Simulation summary

When Ac2MgO4 [Cmce] is calculated with HSE06, the computed minimum direct energy gap is 4.27 eV, the calculated density is 8.81 g cm⁻³ and the formation energy with respect to competing phases is 24 meV atom⁻¹.
We ran r2SCAN+rVV10 on AlPO4 [C2/m] and found that its computed minimum direct energy gap is 5.84 eV.
When magnesium metaborate [C2] is calculated with r2SCAN0, the computed minimum direct energy gap is 10.37 eV, the calculated density is 3.40 g cm⁻³ and the formation energy with respect to competing phases is 38 meV atom⁻¹.
When Rb3TiCl2F4 [P4/mmm] is calculated with r2SCAN, the computed minimum direct energy gap is 0.99 eV.
When AuSiP [R3m] is calculated with HSE06, the computed minimum direct energy gap is 1.64 eV.
When KAuS2 [P4/mbm] is calculated with r2SCAN, the computed minimum direct energy gap is 1.63 eV.
We ran r2SCAN+U on Mn3F7 [P-1] and found that its computed minimum direct energy gap is 0.99 eV.
We ran r2SCAN+rVV10 on MgBe2N2 [I4/mmm] and found that its computed minimum direct energy gap is 0.82 eV.